the gas-phase ligand exchange RhH2Cl + AlH3 → RhH3 + AlH2Cl by ωB97X-D3(BJ) → r(Rh–Cl) of the reacting bond in the first reactant 2.18 Å, Mayer's bond order for the reacting rhodium-chlorine bond in the first-listed reactant 1.04, q_Hirshfeld(Rh) in the first reactant 0.34 e, length of the reacting Al–H bond in the second reactant 1.59 Å, Mayer bond order of the reacting Al-H bond in the second reactant 0.95, q_Hirshfeld(Al) in reactant 2 0.49 e
gas-phase protolysis transition state [RhCl(PF₃)₂···(CH₃)₂NNH₂]‡ leading to Rh(CH₃N(CH₃)NH)(PF₃)₂ + HCl, on the singlet surface by ωB97X-D3(BJ) → length of the Rh-Cl bond being cleaved 3.90 Å, MBO of the breaking Rh–Cl bond 0.05, length of the H-N bond being cleaved 1.15 Å, MBO of the breaking H–N bond 0.57, Rh-N distance (forming bond) 2.04 Å, Rh–N Mayer bond order (forming bond) 1.03
the transition state of the gas-phase protolysis RhCl3 + CH3C(O)OH → Rh(CH3C(O)O)Cl2 + HCl, triplet path by ωB97X-D3(BJ) → length of the Rh-Cl bond being cleaved 2.43 Å, MBO of the breaking Rh–Cl bond 0.53, length of the H-O bond being cleaved 1.43 Å, MBO of the breaking H–O bond 0.21, Rh-O distance (forming bond) 2.18 Å, Rh–O Mayer bond order (forming bond) 0.78
protonolysis reaction RhH₂Cl(g) + H₂(g) → RhH₃(g) + HCl(g) by ωB97X-D3(BJ) → r(Rh–Cl) of the reacting bond in the first reactant 2.18 Å, Mayer's bond order for the reacting rhodium-chlorine bond in the first-listed reactant 1.04, q_Hirshfeld(Rh) in the first reactant 0.34 e, interatomic distance of the second reactant's H–H bond involved in the reaction 0.76 Å, Mayer bond order for the H-H bond of the second reactant that undergoes reaction 1.00
the gas-phase silylation RhCl(PF3)2 + SiHCl3 → Rh(SiCl3)(PF3)2 + HCl by ωB97X-D3(BJ) → r(Rh–Cl) of the reacting bond in the first reactant 2.26 Å, Mayer's bond order for the reacting rhodium-chlorine bond in the first-listed reactant 0.86, q_Hirshfeld(Rh) in the first reactant 0.13 e, length of the reacting H–Si bond in the second reactant 1.47 Å, Mayer bond order of the reacting H-Si bond in the second reactant 0.94